{"compound": "Os2Al3", "space_group": "I4/mmm", "system": "off-center N on Os's site", "method": "RPBE", "remark": "not checked against measurements", "ΔEf relative to the most stable N site (Os-rich limit set by E_f = 0 for a native defect) [eV]": 1.31, "ΔEf relative to the most stable N site (Al-rich limit set by E_f = 0 for a native defect) [eV]": 0.00, "defect formation energy relative to the lowest-energy N site, with chemical potentials halfway between their extremes [eV]": 0.54}
{"compound": "GaN capped with SiO2 on its polar surfaces", "system": "O atom (bonded to 2 Si at 1.60 to 1.61 Å with an angle of 162°; 6.0 Å into the amorphous SiO2 from the interface at the N face (000-1) of GaN) in a stack", "method": "r2SCAN ΔSCF on HSE06 geometries", "remark": "atoms' shifts narrowly missed their lab check; one small model of the interface", "core-level shift (CLS) of O 1s from its mean binding energy at interior sites of the amorphous SiO2 [eV]": -0.03}